LiNaCO3 in C2/m was studied in PBEsol (remark: doubtful: the cell and its end members may not have kept one structure), where its mixing energy relative to Na2CO3 and Li2CO3 in the C2/m structure equals 55.02 meV atom⁻¹.